Calculated properties

amorphous InGaZnO$_4$ quenched at 3 K/ps, Ga atom (bonded to 4 O at 1.83 to 1.88 Å), quenched structure 2, no defects | LAK on r²SCAN geometries (remark: such values missed their lab check; a learned potential made the glass) | C_Q (e²qQ/h) of ⁷¹Ga 22.8 MHz